Simulation summary

## Ga2PSb (R-3m, no. 166)
PBE results
density of states within about 0.2 eV of the Fermi energy: 0.444 states/eV per atom
average Fermi velocity: 9.122 10⁵ m/s

## Fe, (111) surface slab, thickness of about 12 Å, with substitution of the outermost Fe by Mo
PBEsol results
remark: doubtful
average nearest-neighbor distance: 2.383 Å
height difference Δz between the highest and lowest atoms: 11.19 Å
distance from a substituted site to the nearest host atom in the film: 2.328 Å